Computed values

According to HISS, ZrPd5Ga (space group P4/mmm) (-2% strain applied along the [001] axis) has a computed energy band gap of 0.00 eV. According to DFT-HSE06, ScTiPbN (space group P-3m1) has a formation energy of -1.13 eV per atom.